At the GAM level, C12H4F4Cl2Se2 (space group P-1, no. 2) shows a calculated band gap of 1.70 eV.
At the PBEsol level, YAu2Cu3O6 (space group C2/m, no. 12) shows a formation energy of -0.91 eV per atom.
According to optPBE-vdW, GeCu3O4 (space group Pc, no. 7) has a magnetic moment of 0.12 μB per atom.
At the r²SCAN level, Zr2SiGe3 (space group C2) shows a formation energy of -0.53 eV per atom.
According to PBEsol, Ca2AlNbO6 (space group Fm-3m, no. 225) has a Poisson's ratio (Hill average) of 0.257, a longitudinal speed of sound in a polycrystal of 8.680 km/s, a transverse speed of sound in a polycrystal of 4.967 km/s and an elastic Debye temperature of 734.0 K.
At the r2SCAN+D3(BJ) level, alpha-nitrogen (space group Pa-3, no. 205) (+0.75% shear strain between [001] and [110]) (remark: doubtful) shows a hole mass (harmonic mean over directions) of 8.208 m_e.
Measurements on HgS (P3221) find a formation enthalpy of -58.2 kJ/mol (298 K, red form). According to r2SCAN+D3(BJ), cinnabar (HgS) (space group P3221) (remark: doubtful) has a formation energy of -0.27 eV per atom.
At the PBEsol level, Co2NiAl (space group Fm-3m) (+1.6% uniaxial strain along [111], other dimensions held) shows a mean distance to the nearest neighbour of 2.422 Å, a shortest distance from Co to its first shell of neighbours of 2.422 Å and a longest distance from Co to its first shell of neighbours of 2.457 Å.
At the r²SCAN level, Au5AgSb (space group P4/mmm, no. 123) (-3% biaxial strain in the (100) plane) shows a lattice constant c of 8.007 Å, a density of 14.84 g/cm³, a mean distance to the nearest neighbour of 2.838 Å, a shortest distance from Sb to its first shell of neighbours of 2.805 Å, a longest distance from Sb to its first shell of neighbours of 2.865 Å and a strain normal to the (100) plane of 4.685 %.
At the rev-vdW-DF2 level, Cu2B2SSe3 (space group Pc) shows a calculated band gap of 1.41 eV.
At the CHGNet 0.3.0 (machine-learned potential) level, Ga7AlN8 (space group Cm) shows a volume of 11.6 Å³ per atom.
According to r²SCAN, Mn2Ir (space group Fd-3m, no. 227) has a magnetic moment of 0.84 μB per atom.